[DFT (PBEsol)] W diffusion along the symmetric tilt grain boundary of hcp Ru with boundary plane (202̄1) and tilt axis [12̄10] (remark: the same calculation in r2SCAN missed its lab check): migration energy of the substitutional tungsten–ruthenium vacancy complex along [12̄10] = 1.32 eV, migration energy of the substitutional tungsten–ruthenium vacancy complex along [101̄4̄] = 2.65 eV